{"formula": "Fe5 Ga1", "sg": "C2/m", "case": "+1.6% uniaxial strain along [010]", "xc": "PET-OMat-S (machine-learned potential)", "minimum optical phonon frequency ω_min at the Γ point (imaginary modes negative) [1/cm]": 122.3}
{"formula": "Cd1 Pb3 S2 Se2", "sg": "R3m", "case": "-3% uniaxial strain along [11-20]", "xc": "DFT (r2SCAN)", "remark": "without LO-TO splitting", "highest phonon wavenumber at q = 0 (without LO–TO splitting) [1/cm]": 239}